Calculated properties

| Crystal | Space group | Case | Method | Result |
|---|---|---|---|---|
| TaHfSe4 | P2/m | - | PBE+D3(BJ) | density of states within about 0.2 eV of the Fermi level 0.352 states/eV per atom |
| Ni3Cu3Sn2 | R-3m, No. 166 | under an applied pressure of 8 GPa | AM05 | density of states within about 0.2 eV of the Fermi level 0.405 states/eV per atom |
| MoVN2 | Pmm2, No. 25 | - | DFT (r2SCAN) | density of states within about 0.2 eV of the Fermi level 0.469 states/eV per atom; mean Fermi velocity 3.831 10⁵ m/s |
| Hf2TiC3 | P-3m1 | +0.75% biaxial strain in the (0001) plane | LDA (VWN) | density of states within about 0.2 eV of the Fermi level 0.153 states/eV per atom |